Compound & Method & Remark & Result \\
\hline
junction between β-Ga1.25Al0.75O3 and β-Ga2O3 on β-Al1.25In0.5Ga0.25O3(001) & a dielectric-dependent hybrid + spin-orbit coupling & this method failed a lab check: barrier for holes & valence band offset ΔEv (positive if lower in β-Ga2O3) -0.0208 eV \\
F-43m CdSe(110) on Cmme Pb2OClF(001) & r2SCAN+rVV10 with HSE06 band edges & - & valence band offset ΔEv (positive if lower in Pb2OClF) 1.49 eV; conduction band offset ΔEc (positive if lower in Pb2OClF) -0.460 eV \\
Sr2ZnN2(110)/rhombohedral Al2O3(01-12) interface & r2SCAN+rVV10 & - & work of separation (WoS) 1.30 J/m²; minimum interfacial distance 2.03 angstrom; interface dipole potential -2.07 eV \\
Sb(0001)/TaON(100) interface & r2SCAN+rVV10 & - & minimum interfacial distance 2.82 angstrom; interface dipole potential -0.878 eV \\
cubic ZnS(111)A/YOF(01-12) heterojunction, coincidence cell 3 & r2SCAN+rVV10 with HSE06 band edges & - & valence band offset ΔEv (positive if lower in YOF) 2.33 eV; conduction band offset ΔEc (positive if lower in YOF) -0.924 eV \\
ZrH2(101)/Al(110) interface, coincidence cell 2 & r2SCAN+rVV10 & - & work of separation (WoS) 1.97 J/m²; minimum interfacial distance 1.97 angstrom; CPD -0.382 eV \\
R-3c AlF3(0001) on P63/mmc MoS2(0001) & r2SCAN+rVV10 & - & work of separation (WoS) 0.176 J/m²; minimum interfacial distance 2.99 angstrom; interface dipole potential -0.0412 eV \\
MoSSe on WS2 & r2SCAN+rVV10 with HSE06 band edges & - & conduction band offset ΔEc (positive if lower in WS2) 0.137 eV \\
NaBr(100)/BaS3(001) heterojunction, coincidence cell 2 & r2SCAN+rVV10 with HSE06 band edges & - & valence band offset ΔEv (positive if lower in BaS3) -0.580 eV; conduction band offset ΔEc (positive if lower in BaS3) 2.31 eV \\
CaZnF4(112)/CaF2(111) heterojunction & r2SCAN+rVV10 with HSE06 band edges & - & valence band offset ΔEv (positive if lower in CaF2) 0.605 eV; conduction band offset ΔEc (positive if lower in CaF2) -1.06 eV \\
junction between Ga0.625Al0.375As and In0.0625Al0.9375As0.6875P0.3125 on GaAs(001) & HSE06 + spin-orbit coupling & - & conduction band offset ΔEc (positive if lower in Ga0.625Al0.375As) -0.278 eV; valence band offset ΔEv (positive if lower in In0.0625Al0.9375As0.6875P0.3125) 0.425 eV; theoretical band gap Eg of Ga0.625Al0.375As 1.81 eV; theoretical band gap Eg of In0.0625Al0.9375As0.6875P0.3125 1.96 eV \\
α-W(110)/HfMo2(111) interface, coincidence cell 3 & r2SCAN+rVV10 & - & work of separation (WoS) 6.01 J/m²; minimum interfacial distance 2.51 angstrom; CPD 0.0880 eV \\
Tl(10-10)/LaCuOS(001) interface & r2SCAN+rVV10 & - & minimum interfacial distance 2.63 angstrom; interface dipole potential -0.387 eV \\
R-3m KYS2(10-11) on Fd-3m Si(100) & r2SCAN+rVV10 & - & work of separation (WoS) 1.05 J/m²; minimum interfacial distance 2.22 angstrom; interface dipole potential -2.10 eV \\
Na(110)/IrO2(101) interface & r2SCAN+rVV10 & - & work of separation (WoS) 2.07 J/m²; minimum interfacial distance 2.20 angstrom; CPD -2.49 eV \\
Cu3Al(001)/FeNi(101) interface & r2SCAN+rVV10 & - & work of separation (WoS) 3.87 J/m²; minimum interfacial distance 2.40 angstrom; CPD -0.370 eV \\
interface between a-Al0.9Si0.1O1.55 and 4H-SiC & dielectric-dependent PBE0 & a learned potential made the glass & theoretical band-gap energy of the gate insulator 7.50 eV \\
Zr5Te6(10-11)/V3B2(100) interface & r2SCAN+rVV10 & - & work of separation (WoS) 2.40 J/m²; minimum interfacial distance 2.31 angstrom; CPD 0.527 eV \\
SrS2(112)/MgO(100) interface & r2SCAN+rVV10 & - & work of separation (WoS) 0.697 J/m²; minimum interfacial distance 2.53 angstrom; interface dipole potential 0.491 eV \\
bilayer As2PO5(OH) & r2SCAN+rVV10 & - & reversible work of separation per unit interface area 0.201 J/m²; interlayer shear force constant per unit area 17.4 GPa/nm; interlayer distance between facing atomic planes 1.59 angstrom \\
LiPd(10-10)/YTaO4(010) interface & r2SCAN+rVV10 & this method failed a lab check: work of separation & work of separation (WoS) 0.908 J/m² \\
TiRu(110)/SrAs(10-10) interface & r2SCAN+rVV10 & this method failed a lab check: work of separation & work of separation (WoS) 2.21 J/m² \\
Na(110)/Pt2Ge3(100) interface & r2SCAN+rVV10 & - & work of separation (WoS) 1.41 J/m²; minimum interfacial distance 2.81 angstrom; CPD -1.67 eV \\
NdSb(100)/InGaSb2(001) [zincblende (100)] interface & r2SCAN+rVV10 & this method failed a lab check: work of separation & work of separation (WoS) 1.04 J/m² \\